DFT results

AuLuSi in F-43m, #216 | DFT (r2SCAN) | magnetic moment: 0.00 μB/atom
NiSO4·H2O in C2/c | r²SCAN+U+rVV10 | formation energy: -1.41 eV/atom
As7Lu2Ni12 in P-6, #174 | DFT (r2SCAN) | volume: 13.3 Å³/atom
F3LaLu2O3 in Cm, #8 | hybrid DFT (HSE06) | calculated band gap: 6.34 eV
N4Si3Sr in P31c, #159 | DFT (r2SCAN) | volume: 12.4 Å³/atom
RbBBrF3 in C2/m | r²SCAN+rVV10 | density: 3.21 g/cm³ | energy above competing phases: 26 meV/atom | cohesive energy: 4.59 eV/atom
CoNi2O6 in P-31m, #162 | r²SCAN+rVV10 | shear modulus: 51 GPa | Young's modulus: 127 GPa
Pd5As in C2/m | DFT (PBE) | density: 10.86 g/cm³ | energy above competing phases: -28 meV/atom | cohesive energy: 3.85 eV/atom | states at Fermi level: 0.56 per eV per atom [observed: Pd5As (monoclinic): density 11.37 g/cm³ (single crystal, calculated from X-ray cell, X-ray diffraction)]
Mg3MoN4 in Cmcm | DFT (r2SCAN) | density: 3.50 g/cm³ | cohesive energy: 4.70 eV/atom
Al2As2K2O7 in P-3m1, #164 | DFT (r2SCAN) | formation energy: -2.24 eV/atom
CrSbTe in Pmn21, #31 | r²SCAN+rVV10 | volume: 24.9 Å³/atom
Al2LuO6Y in P21/m, #11 | DFT (r2SCAN) | electronic permittivity by r2SCAN: 3.83
Co2NiS4 in Imma, #74 | DFT (PBEsol) | formation energy: -0.55 eV/atom
CuSiY in P63/mmc, #194 | DFT (r2SCAN) | density: 5.37 g/cm³ | energy above competing phases: -82 meV/atom | cohesive energy: 4.96 eV/atom | states at Fermi level: 0.41 per eV per atom
W2RhB2 in Cmmm | DFT (r2SCAN) | magnetic moment: 0.00 μB/atom
As2KMg2 in I4/mmm, #139 | DFT (r2SCAN) | formation energy: -0.68 eV/atom